Simulation summary

adsorbate-free Si(100) with buckled Si-Si dimers in a p(2×2) arrangement, C atom (bonded to 3 H and Al; one of 2 alike) of intact adsorbed AlMe2Cl, at a coverage of 0.85/nm² by HSE06 ΔSCF on r2SCAN+rVV10 geometries (remark: its lab check passed, but had no case like this; partly dissociated, with a bond stretched by over 18%; at best metastable, as a reacted form is lower) => C 1s core-level binding energy (CLBE, from the surface's pre-adsorption vacuum level, aligned to one measured peak) 288.25 eV
anatase-type TiO2 with Ge occupying 4 of the Ti sites in 8 formula units, single SQS, zero stress, space group P2221, ideal anatase axes with a ≤ b, single domain at 0 K and constant strain by r2SCAN+rVV10 with PBEsol's Born charges and ε∞ (remark: this method missed its lab check) => dielectric constant along b between fields of ±1 MV/cm 22.5, b-axis polarisation at 1 MV/cm relative to zero field 1.90 μC/cm², Wst (1 MV/cm, E ∥ b) 0.95 J/cm³
CH2OH(ads) → CH2(ads) + OH(ads) on mixed-terminated (Hf/N) HfN(100) by RPBE//rev-vdW-DF2 (remark: the program warned about an electronic state) => forward barrier Ea,fwd, referenced to the adsorbed reactant 0.44 eV
clean Ru(0001) surface, tricarbonyl(1,3-cyclohexadiene)ruthenium adsorbed on a full inhibitor layer of ethanol (bound by EtOH → C2H5O* + ½ H2; 5.7 per nm²), less one molecule per cell,, cell footprint 1.57 nm², gas pressure set to 10 Pa by transition-state theory on optB88-vdW//r2SCAN+rVV10 (remark: not checked against measurements; it binds more strongly between the inhibitors; with estimated vibrations) => log10(equilibrium coverage) of the molecularly adsorbed species at 250 °C, as a fraction of sites and with reactions neglected -6.5
gaseous Ni(NH2)2, name: diamidonickel by r2SCAN-D4//ωB97X-D3(BJ) (remark: not checked against measurements; a ground state's spin is unsure) => adiabatic ionization potential 8.07 eV
CsCl-type IrAl(111), Ir termination, smooth bare surface, 1×1 lateral periodicity by PBEsol + Boltzmann transport (remark: the same calculation in r2SCAN missed its lab check on pure metals) => diffusivity of surface scattering, 1 - p (0 if perfectly specular) 0.702, dρ/d(1/t) per surface in the thick-film limit 28.87 μΩ cm nm, non-specularity 1 − p of electron scattering, unrelaxed geometry (0 if specular) 0.706, resistivity increase due to surface scattering times film thickness, per surface, for thick films with specularity set to zero 41.12 μΩ cm nm
gas-phase dissociation InMe(O2CH) → In(O2CH) + CH3 by ωB97M-V//ωB97X-D3(BJ) (remark: not checked against measurements) => bond cleavage energy at 0 K 0.75 eV
substitutional C impurity at a lattice site 1.8 Å beneath the (100) surface of Ir, off-site relaxation of C by BEEF-vdW on rescaled rev-vdW-DF2 geometries (remark: the same calculation in rev-vdW-DF2 missed its lab check on pure metals; the real surface reconstructs, unlike this one) => substitution energy E_subst with CH4 gas minus 2 H2 as the C source and solid Ir as the Ir sink 2.01 eV, segregation energy ΔE_seg referenced to a like site 3.8 Å beneath the surface (negative values favour this site) -2.34 eV